With r²SCAN shifted to the HSE06 gap, we obtain for ZnSnTeO6 (space group P-31c) an ordinary refractive index at 589 nm of 2.07 and a refractive index nc at 589 nm of 2.04.
With r²SCAN+U shifted to the HSE06 gap, we obtain for MnMgLa2Sr2O8 (space group Pmm2, orthorhombic) a n (E ∥ a, λ = 589 nm) of 2.09, a real part of the refractive index for E ∥ b at 589 nm of 2.09 and a refractive index nc at 589 nm of 2.16.
With r²SCAN shifted to the HSE06 gap, we obtain for LiCaPO4 (space group P31c) an ordinary refractive index at 589 nm of 1.64 and a refractive index nc at 589 nm of 1.63.
Calculations on FrAmSe2O8 (space group P-1, triclinic) with r²SCAN shifted to the HSE06 gap yield a n (λ = 589 nm, E at 9° to a) of 1.62, a refractive index at 589 nm for light polarized at 35° to b of 1.63 and a refractive index at 589 nm at 19° to the c axis of 1.64.
With r²SCAN+rVV10 shifted to the HSE06 gap, we obtain for C7H6ClNO5 (space group P21, monoclinic) a refractive index at 589 nm at 45° to the c axis of 1.48, a real part of the refractive index for E ∥ b at 589 nm of 1.90 and a n (λ = 589 nm, E at 39° to a) of 1.98.
With r²SCAN shifted to the HSE06 gap, we obtain for MgCuAs2O7 (space group P21/c, monoclinic) a refractive index at 589 nm at 46° to the c axis of 1.69, a n (λ = 589 nm, E at 23° to a) of 1.80 and a real part of the refractive index for E ∥ b at 589 nm of 1.80.
With r²SCAN+rVV10 shifted to the HSE06 gap, we obtain for CuYRbCl5 (space group C2/c, monoclinic) a refractive index at 589 nm at 26° to the c axis of 1.73, a n (λ = 589 nm, E at 47° to a) of 1.78 and a real part of the refractive index for E ∥ b at 589 nm of 1.79.
With r²SCAN+U+rVV10 shifted to the HSE06 gap, we obtain for FeCr2O10N (space group C2/m, monoclinic) a refractive index at 589 nm at 3° to the c axis of 2.26, a real part of the refractive index for E ∥ b at 589 nm of 2.31 and a RI at 589 nm (almost normal to the bc plane) of 2.39.